Simulation summary

Within MACE-MPA-0 (machine-learned potential), TaNb2N3 (Immm) is found to have a V/N of 11 Å3/atom. SrNdZnTaO6 (F-43m) was studied in DFT (PBE) (remark: not the ground state), where its density ρ equals 7.328 g cm⁻³, its mean NN distance equals 2.156 Å, its cell parameter a equals 8.044 Å and its ⟨d⟩ from the Nd site to its 12 NNs equals 2.844 Å.